r²SCAN predicts that RhZn15 [P-6m2] has a reflectance (λ = 450 nm) of 69 %, a reflectance (λ = 550 nm) of 65 %, a reflectance (λ = 633 nm) of 65 % and a reflectance (λ = 650 nm) of 66 %. r²SCAN predicts that Pd12Sn3Bi [P4/mmm] has a reflectance (λ = 450 nm) of 65 %, a reflectance (λ = 550 nm) of 66 %, a reflectance (λ = 633 nm) of 67 % and a reflectance (λ = 650 nm) of 67 %. r²SCAN gives CaCu4Ga [Cmmm] a reflectance (λ = 450 nm) of 52 %, a reflectance (λ = 550 nm) of 68 %, a reflectance (λ = 633 nm) of 78 % and a reflectance (λ = 650 nm) of 80 %. r²SCAN predicts that HfTa4Nb2 [Ama2] has a reflectance (λ = 450 nm) of 58 %, a reflectance (λ = 550 nm) of 63 %, a reflectance (λ = 633 nm) of 66 % and a reflectance (λ = 650 nm) of 66 %.